Simulation summary

amorphous 5:1:6 indium-gallium-zinc oxide, O atom (bonded to 1 In and 2 Zn; 2.84 Å from the defect) at an O vacancy holding one H (charge -1; as H on metal; the missing O was bonded to 1 In and 3 Zn; nearest metals Zn at 1.6 Å, Zn at 1.8 Å, In at 2.0 Å, Zn at 2.2 Å and Zn at 3.1 Å) by LAK on r2SCAN geometries (remark: such values missed their lab check; a learned potential made the glass; it may ionize in a larger cell; metals trap two of the electrons, and in HSE06 such forms are almost never as stable as charge +1) → oxygen-17 quadrupolar coupling C_Q -3.12 MHz
single layer of In$_{2}$S$_{3}$ adopting an α-In$_{2}$Se$_{3}$-type lattice, at +4% biaxial strain, in a form with sixfold metals and the middle anion moved towards a lower metal, on the polar form's lattice by DFT-LDA (remark: not checked against measurements) → energy relative to the polar phase 60.05 meV per 5-atom cell
Os (osmium) (P6$_{3}$/mmc), freestanding NW (wire axis ∥ [0001], D = 1.5 nm), 54 atoms/cell by r2SCAN meta-GGA (remark: magnetic here, unlike the bulk, perhaps spuriously; functionals differ widely on its moments) → Fermi-level DOS per atom 0.875 states/(eV atom)
the gas-phase ligand exchange RhH(CO)4 + SiH2Cl2 → RhCl(CO)4 + SiH3Cl by CCSD(T)//ωB97X-D3(BJ) (remark: not checked against measurements) → heat of reaction ΔH at 298 K 90.7 kJ/mol
gas-phase reaction ScCp2(NH2) → ScCp2 + NH2 by PBE0-D3(BJ) → length of the Sc-N bond to the dissociating ligand before dissociation 2.002 Å, summed Wiberg-Mayer bond order to the departing ligand 0.98, relaxed force constant of the bond that breaks 258 N/m, Bader charge of the leaving ligand in the reactant -0.64 e, electronic dissociation energy to unrelaxed fragments 412 kJ/mol
amorphous In-Ga-Zn oxide (In:Ga:Zn = 1:2:1), In atom (bonded to 6 O at 2.10 to 2.64 Å), defect-free, quenched sample 4 by r2SCAN meta-GGA (remark: such values missed their lab check, which had only other elements; a learned potential made the glass; the sign means little, as η is near 1) → ¹¹⁵In quadrupolar coupling constant C_Q -189 MHz, electric field gradient asymmetry parameter 0.92
GaN (gallium mononitride), sulfur–vacancy complex ($\mathrm{S_{N}}$–$\mathrm{V_{N}}$), charge 0, atom: Ga with 2 N at 1.96 to 1.97 Å, 1 S at 2.40 Å and 1 Ga at 2.47 Å, 1.7 Å from the defect by HSE06 ΔSCF on r2SCAN geometries (remark: such values missed their lab check, which had only other elements) → Ga 2p binding energy shift with respect to the pristine bulk -0.21 eV
polar orthorhombic (Pca21) ZrO2 with N on 3.12% of the anion sites and F on 3.12% of the anion sites, mechanically free, Zr$_{32}$O$_{60}$N$_{2}$F$_{2}$ cell, monodomain, long axis as 1, polarization as 3, sign of P taken from the fluorite reference by r2SCAN meta-GGA (remark: not checked against measurements) → elastic constant C$_{11}$ 358 GPa, elastic constant C$_{22}$ 386 GPa, elastic constant C$_{33}$ 387 GPa, elastic constant C$_{23}$ 130 GPa, elastic constant C$_{13}$ 104 GPa, elastic constant C$_{12}$ 137 GPa
2H-moly disulfide, interstitial arsenic atom ($\mathrm{As_{i}}$), each chemical potential set to the energy per atom of the pure element by rev-vdW-DF2 with HSE06 band edges (remark: a lower state may be missing; not checked against measurements) → formation energy with the Fermi level at midgap 4.20 eV, energetically most favorable charge state, Fermi level halfway between VBM and CBM -1 e
the gas-phase dissociative ionization e⁻ + RhOCl → RhCl⁺ + O + 2 e⁻ by PBE0-D3(BJ)//ωB97X-D3(BJ) (remark: not checked against measurements) → thermodynamic threshold (T = 0 K) 12.63 eV
bare Ir(111), Cl atom (bonded to Zr) of intact adsorbed ZrCl4, coverage 0.98 per nm² by RPBE ΔSCF on r2SCAN+rVV10 geometries (remark: not checked against measurements) → ΔE$_{B}$(Cl 2p3/2) relative to Zr-bonded Cl in ZrCl$_{4}$ gas with the surface's pre-adsorption work function added -2.47 eV
gas-phase reaction SiCl(NMe2)3 → SiCl(NMe2)2 + NMe2 by a collision-limit estimate on CCSD(T)//PBE0-D3(BJ) (remark: not checked against measurements) → log₁₀ of the upper-bound high-pressure-limit rate coefficient in s⁻¹ at 200 °C -25.6, log₁₀ of the upper-bound high-pressure-limit rate coefficient in s⁻¹ at 300 °C -17.6, log₁₀ of the upper-bound high-pressure-limit rate coefficient in s⁻¹ at 400 °C -12.0
polar dissociation of an isolated GaH(NH$_{2}$) molecule to Ga(NH$_{2}$)⁺ and H⁻ by electron impact by ωB97M-V//ωB97X-D3(BJ) (remark: not checked against measurements) → thermodynamic threshold (T = 0 K) 8.98 eV
oxygen vacancy in amorphous indium–gallium oxide (In:Ga atomic ratio 1:2), sample #6, 180 atoms by HSE06 hybrid DFT (remark: a learned potential made the glass; not checked against measurements; the RPA puts such levels lower in energy) → E$_{C}$ − ε(+2/0) with each charge state at its lowest-energy site -0.04 eV
4H-carborundum (P6$_{3}$mc), chlorine–oxygen complex ($\mathrm{Cl_{C}}$–$\mathrm{O_{i}}$), ground-state structure at each charge state q by HSE06 hybrid DFT (remark: it may have changed its form; not checked against measurements) → E$_{form}$(ε$_{biax}$ = -2%) − E$_{form}$(ε$_{biax}$ = 0), (001) plane, q = +1, E$_{F}$ = E$_{V}$ 858 meV, E$_{form}$(ε$_{biax}$ = +2%) − E$_{form}$(ε$_{biax}$ = 0), (001) plane, q = +1, E$_{F}$ = E$_{V}$ -841 meV
isolated neutral Fe–Sn diatomic system, lowest state found, E$_{int}$/V$_{nn}$, with V$_{nn}$ the nuclear repulsion energy by scalar-relativistic r2SCAN (remark: not checked against measurements) → screening function χ at an internuclear separation of 2.2 Å -0.000211
RuCp2 adsorbed on aminated monoclinic HfO2(001), with 3.8 bridging NH2 and 3.8 bridging OH per nm², coverage 0.95 per nm², intact by rev-vdW-DF2//r2SCAN+rVV10 (remark: not checked against measurements; the surface is metastable, as it has a lower form) → E$_{slab}$+ads − E$_{slab}$ − E$_{ads}$,free -0.53 eV
H-saturated Ge(100)-2×1 (two H per dimer, one on each Ge), band of the C-H stretch of CH3 bonded to N (the higher in wavenumber of 2 such; 2 modes per cell) at the reacting site after the step Ge-H* + SiMe3(NMe2) → Ge-NMe2* + SiHMe3, cell covering 1.3 square nanometres by DFT (PBEsol) (remark: the product may have lower forms) → avg. bond length (stretching bonds) 1.108 Å
bare Ru(0001), reaction [C3H8N]* + HfCl4 → Cl* + [C3H8N]HfCl3* at a full inhibitor layer of trimethylamine (bound by NMe3 → C3H8N* + ½ H2; 3.2 per nm²), 1.57 nm² cell by optB88-vdW//r2SCAN+rVV10 (remark: not checked against measurements; the top may be a constrained point on the way into the layer) → transition-state energy relative to the separated reactants -0.18 eV
InGaZnO$_{4}$ (indium gallium zinc oxide) (P2/m), vanadium dopant on a gallium site, cation-ordered cell, minimum-energy defect configuration for every charge state by r2SCAN meta-GGA (remark: not checked against measurements) → trace of the relaxation volume tensor for q = +2, E$_{F}$ at the VBM 6.3 Å³, ΔV$_{rel}$ (q = +2, E$_{F}$ = E$_{C}$) 12.6 Å³, gradient of formation energy against tensile biaxial strain, (001) plane, charge +2, p-type limit (E$_{F}$ at VBM) 115 meV/%, linear coefficient of E$_{f}$(ε) for uniaxial stress in the [100] direction, ε > 0 in tension, charge state +2, ε$_{F}$ at the VBM 16 meV/%
In$_{4}$AsP$_{3}$ (P-43m), interstitial tantalum atom ($\mathrm{Ta_{i}}$), alloy with an ordered atomic arrangement by HSE06 hybrid DFT → shortest Ta–P separation, defect charge +5 2.41 Å, shortest Ta–P separation, defect charge +4 2.42 Å, shortest Ta–P separation, defect charge +2 2.41 Å, shortest Ta–P separation, defect charge +1 2.40 Å
thermal ALD of TiSi2 on Si-terminated C54-TiSi2(111) from Ti(CH3)2Cp2, then SiH4, doses: 10 Pa for 2 s then 100 Pa for 10 s, with 5 s purges by a mean-field microkinetic model on rev-vdW-DF2 (worse than guessing on published processes) (remark: this model missed its lab check; the model has no sink for the precursor's carbon, so any that stays limits growth; saturation is unsure, as dense layers rebuild the surface; no growth of TiSi2, with solid SiC favoured; that may be false, as this functional puts deposition too far uphill) → net Si gain per ALD cycle at a substrate temperature of 100 °C 0.00 atoms/nm², net Ti gain per ALD cycle at a substrate temperature of 100 °C 0.00 atoms/nm², net Si gain per ALD cycle at a substrate temperature of 200 °C 0.00 atoms/nm², net Ti gain per ALD cycle at a substrate temperature of 200 °C 0.00 atoms/nm², net Si gain per ALD cycle at a substrate temperature of 300 °C 0.00 atoms/nm², net Ti gain per ALD cycle at a substrate temperature of 300 °C 0.00 atoms/nm²
beta-trisilicon tetranitride, hydrogen–oxygen complex ($\mathrm{H_{i}}$–$\mathrm{O_{i}}$), charge 0, spin 1/2, about C1 symmetry, nucleus: Si with 4 N at 1.73 to 1.74 Å, 2.96 Å from the atom with the most spin by PBEsol on HSE06 geometries (remark: this charge is never the stable one; the isotropic part lacks core polarization) → ²⁹Si Fermi contact term -2.46 MHz, anisotropic ²⁹Si hyperfine constant b (A∥ = a + 2b) -0.49 MHz
the gas-phase dissociation PFCl2 → PFCl + Cl by ωB97M-V//ωB97X-D3(BJ) (remark: not checked against measurements) → D_0 3.53 eV
a-InZnO (In:Zn = 1:5), Zn atom (bonded to 4 O; 3.22 Å from the defect) at an O vacancy (charge +2; the missing O was bonded to 4 Zn; nearest metals Zn at 1.9 Å, Zn at 2.0 Å, Zn at 2.1 Å, Zn at 2.5 Å and Zn at 2.9 Å) by LAK on r2SCAN geometries (remark: such values missed their lab check; a learned potential made the glass) → C_Q (e²qQ/h) of ⁶⁷Zn -16.7 MHz
Si(100)-(2×1) with two H atoms per dimer, one at each end, C atom (in C4F5; bonded to 2 F and C; 3.4 Å above the adsorbate-free surface's top heavy atom) of reacted hexafluorobutadiene (split into C4F5 (on Si) and F (on Si)), surface coverage 0.85 nm⁻² by r2SCAN ΔSCF on r2SCAN+rVV10 geometries (remark: its lab check passed, but had no case like this; other products may be lower; less sure, as electrons probably drifted into a level that the hole pulls down) → C 1s binding energy (referenced to the vacuum level of the adsorbate-free surface, calibrated to one measured line) 293.77 eV
gaseous HfCl(OEt), name: chloro(ethoxo)hafnium by CCSD(T)//ωB97X-D3(BJ) (remark: not checked against measurements; the spin-orbit correction may lower a closed shell slightly too much) → ionization energy without geometry relaxation 7.39 eV, IE_ad 6.93 eV, vertical first electron affinity 0.50 eV, AEA 0.68 eV
amorphous form of Ga$_{2}$O$_{3}$, O atom (bonded to 3 Ga; 3.85 Å from the defect) at an O vacancy (charge 0; the missing O was bonded to 3 Ga; nearest metals Ga at 1.7 Å, Ga at 1.9 Å, Ga at 3.1 Å, Ga at 3.2 Å and Ga at 3.7 Å) by HSE06 on r2SCAN geometries (remark: such values missed their lab check; a learned potential made the glass; includes a lasting rearrangement of the glass) → oxygen-17 quadrupolar coupling C_Q 6.15 MHz
bare RuAl(110), Zr atom (bonded to 4 N, and to Al of the surface) of intact adsorbed Zr(NMe2)4, coverage 1.00 per nm² by r2SCAN ΔSCF on r2SCAN+rVV10 geometries (remark: not checked against measurements; less sure for a transition metal in a compound) → core-level Zr 3d5/2 binding-energy shift (relative to Zr bonded to 4 N in gaseous Zr(NMe2)4, after adding the adsorbate-free surface's work function) -0.45 eV, initial-state part of the Zr 3d5/2 shift (relative to Zr bonded to 4 N in gaseous Zr(NMe2)4, after adding the adsorbate-free surface's work function) 1.82 eV, final-state (screening) part of the Zr 3d5/2 shift (relative to Zr bonded to 4 N in gaseous Zr(NMe2)4, after adding the adsorbate-free surface's work function) -2.27 eV
a-Al$_{2}$O$_{3}$ with a surface OH coverage of 7.2 per nm², MoCl5 adsorbed on a full inhibitor layer of pivalic acid (bound by tBuCOOH + OH* → C5H9O2* + H2O; 3.6 per nm²), 1.11 nm² supercell, gas pressure 10 Pa by transition-state theory on rev-vdW-DF2//r2SCAN+rVV10 (remark: not checked against measurements; one patch of a glass that a learned potential made; the slab has a lower form; with estimated vibrations) → log10 of the equilibrium fractional coverage by the intact molecule at 400 °C, ignoring reactions -10.8
reaction Mo((CH3)3CN)* → Mo(CH3C(CH2)(CH3)N)* + H* on Mo(321) by harmonic transition-state theory on rev-vdW-DF2 (remark: this method missed its lab check on barriers) → decadic logarithm of the forward rate coefficient in s⁻¹ at 200 °C 6.2, decadic logarithm of the forward rate coefficient in s⁻¹ at 300 °C 7.3, decadic logarithm of the forward rate coefficient in s⁻¹ at 400 °C 8.1, log10 of the backward rate constant in site⁻¹ s⁻¹ at 300 °C and unit coverages 2.6
gas-phase reaction Ru(acac)2(CO)2 → Ru(acac)2(CO) + CO, acac: acetylacetonate by optB88-vdW//PBE0-D3(BJ) (remark: the same calculation in ωB97M-V missed its lab check) → ΔH$_{rxn}$ at 298 K 191.1 kJ/mol